Q: What does transition-state theory on rev-vdW-DF2//r2SCAN+rVV10 give for the reaction O-[C3H9Si]* + MoO2Cl2 → O-MoO2Cl* + [C3H9Si]Cl at a full inhibitor layer of (dimethylamino)trimethylsilane (bound by SiMe3(NMe2) + H* → SiC3H9* + C2H7N; 2.8 per nm²), less one molecule per cell, on a-SiO₂ with an OH site density of 4.1 sites/nm² (supercell area 1.45 nm², p_gas = 10 Pa) (remark: not checked against measurements; one patch of a glass that a learned potential made; the slab has a lower form; with estimated vibrations)?
A: The lg(r_net / s⁻¹) per site, competing pathways excluded, T = 250 °C is -11.3, the lg(r_net / s⁻¹) per site, competing pathways excluded, T = 400 °C is -8.8 and the lg(r_net / s⁻¹) per site, competing pathways excluded, T = 550 °C is -7.2.